Computed values

Formula & System & Theory & Remark & Adsorption energy before reaction (negative if bound) [eV] & Reaction energy (from the separated reactants to the separated products) [eV] & Reaction energy (from the separated reactants to the separated products, at the best site found) [eV] & Reaction energy (from the separated reactants to the adsorbed products, before desorption) [eV] & Desorption energy of the gaseous product [eV] \\
\hline
hydroxylated α-cristobalite SiO₂(101) (single silanols, 4.9 OH/nm²) & reaction Si-O-H* + AlMe3 → Si-O-AlMe2* + CH4 (next cycle's ligand exchange; following O-H* + SiCl4 → O-SiCl3* + HCl and then O-SiCl3* + H2O → O-SiCl2(OH)* + HCl and then O-SiCl2(OH)* + H2O → O-SiCl(OH)2* + HCl and then O-SiCl(OH)2* + H2O → O-Si(OH)3* + HCl; the grafted Si is bonded to one O of the surface), 1.63 nm² cell & HSE06-D3(BJ)//r²SCAN+rVV10 & not checked against measurements & -1.18 & -2.09 & -2.58 & -2.24 & 0.16 \\